| Compound | Symmetry | System | Functional | Remark | Result |
|---|---|---|---|---|---|
| Zr8Au | I4/mmm, No. 139 | (001) surface plane, film thickness 8.4 Å | PBEsol | - | density of states within about 0.2 eV of the Fermi energy 1.098 states/eV per atom |
| Sr2Rh4Ga3Sn | P-4m2 | neutral Sn-on-Rh antisite (site 1 of 3), 30-atom cell | optB88-vdW | - | density of states within about 0.4 eV of the Fermi energy 0.516 states/eV per atom |
| Hf2Zr2SSe7 | P3m1 | neutral S vacancy, 48-atom cell | HSE06+D3(BJ) | doubtful: the moment doesn't fit the electron count, so bands are partly filled on this k-mesh | computed ε(lowest unoccupied) − ε(highest occupied) 0.000 eV; total spin magnetic moment of the cell 1.5 Bohr magnetons; highest spin moment of any atom 0.168 Bohr magnetons |
| CaIrPtSi2 | P4/nmm, No. 129 | (100) surface plane, film thickness 8.2 Å | r²SCAN+SOC | - | density of states within about 0.2 eV of the Fermi energy 0.496 states/eV per atom |
| Pb4Sn4Te5Se3 | Cm | - | GW (G0W0@r²SCAN) | doubtful: the k-points may have missed a band edge, or a crossing of bands | computed bandgap 0.74 eV |
| ordered Hf0.75Zr0.25SeH2 | R3m, No. 160 | - | PET-OMAD-S (machine-learned potential) | - | E_form -0.84 eV/atom |
| CdHg2STe2 | Imm2 | (100) surface, 4.5 Å film | HSE06 | - | computed smallest valence-to-conduction band gap at the same k-point 1.696 eV |
| VTi3C3N | R3m, No. 160 | neutral missing C atom (Va(C)) (site 1 of 3), 32-atom supercell | HISS | - | density of states within about 0.4 eV of the Fermi energy 0.248 states/eV per atom |
| Rb3AuSn4 | Pmmn, No. 59 | (100) surface plane, film thickness 14.1 Å | PBEsol | - | conduction band minimum below the vacuum level 2.63 eV |
| ZrWSi | - | (001) thin film, around 8 Å in thickness, indices relative to the ordered structure's axes, outermost Zr exchanged for Ta | r2SCAN | - | density of states within about 0.2 eV of the Fermi energy 0.614 states/eV per atom |
| KZnP | P-6m2, No. 187 | (11-20) surface plane, film thickness 10.1 Å | LDA | - | computed bandgap 1.07 eV |
| La4N2O | - | (11-20) thin film, ~9 Å thick, indexed on the ordered crystal's axes | r2SCAN | - | density of states within about 0.2 eV of the Fermi energy 0.543 states/eV per atom |
| Ga3N2P | Cmc21 | (010) surface, 8.8 Å film | PBEsol | - | conduction band minimum below the vacuum level 3.93 eV |
| BaZn2AlGe | I4mm, No. 107 | (100) surface plane, film thickness 13.3 Å | HSE06 | doubtful: it includes the strain energy of another functional's geometry | surface energy per unit area 0.79 J/m^2 |
| Sr2ZnAl3 | Cm, No. 8 | - | optB88-vdW | - | density of states within about 0.4 eV of the Fermi energy 0.459 states/eV per atom |
| ordered Cd0.5Zn0.5Sn3O4 | Pm, No. 6 | neutral missing O atom (VO) (site 6 of 8), 32-atom supercell | HISS | - | density of states within about 0.4 eV of the Fermi energy 0.080 states/eV per atom |
| Cu2In | Cmcm, No. 63 | - | MACE-MPA-0 (machine-learned potential) | - | V/N 15.5 Å³/atom |
| PtPd4Bi | - | (010) thin film, around 8 Å in thickness, indices relative to the ordered structure's axes, outermost Pd exchanged for Ni | HSE06 | - | magnetic moment per atom 0.37 μB per atom |
| AcHO2 | P21/m, No. 11 | (100) surface plane, film thickness 13.0 Å | TASK | doubtful: the result may have an error that comes from the set-up or the analysis | computed bandgap 4.24 eV |
| ZrTiNi2InSb | Fdd2, No. 43 | - | HSEsol | doubtful | effective mass of electrons 0.42 m_e |
| Y3Zn2Si4 | C2/m | (110) surface, 11.3 Å film | vdW-DF2 | - | electron work function 3.95 eV |
| CrCu3Se4 | P-43m, No. 215 | Fe at the Cr position (FeCr), 1 out of 4 | HISS | - | total spin magnetic moment of the cell 6 Bohr magnetons; highest spin moment of any atom 3.620 Bohr magnetons |
| ordered In0.5Al0.5As0.625Sb0.375 | Cm, No. 8 | neutral Al-on-As antisite (AlAs) (site 3 of 5), 32-atom simulation cell, with respect to the elemental phases | AM05 | doubtful: it includes the strain energy of another functional's geometry | defect formation enthalpy ΔHf 1.88 eV |
| Au2Zn2In | P4/mbm, No. 127 | (100) surface plane, film thickness 7.8 Å | HISS+SOC | doubtful: it includes the strain energy of another functional's geometry | surface energy per unit area 0.77 J/m^2 |
| ZnAs2 | P43212 | Al substituting for Zn, 1 in 16 | PBEsol | - | substitution energy E_sub 0.29 eV |
| Sc3AlN4 | P-43m | - | PET-OMat-S (machine-learned potential) | - | Debye temperature derived from elastic moduli 564.6 K |
| CoIn2 | I4/mcm, No. 140 | (101) surface plane, film thickness 6.3 Å | TASK | doubtful | electron work function 3.93 eV |
| ordered HfS1.5Te0.5 | C2/m, No. 12 | freestanding sheet, 2-layer | HSE06+D3 | - | computed smallest valence-to-conduction band gap at the same k-point 0.720 eV |
| TaSnSSe3 | - | sheet | WC | - | density of states within about 0.4 eV of the Fermi energy 0.332 states/eV per atom |
| LaCrF6 | Fm-3m, No. 225 | (001) surface plane, film thickness 8.4 Å | PBEsol | - | conduction band minimum below the vacuum level 4.25 eV |
| Ca2LaNi | P4mm, No. 99 | (110) surface plane, film thickness 5.0 Å | r2SCAN | - | density of states within about 0.2 eV of the Fermi energy 0.992 states/eV per atom |
| ordered Al1.5Ga0.5SiO5 | Cm, No. 8 | - | r2SCAN | - | effective mass of electrons 0.47 m_e |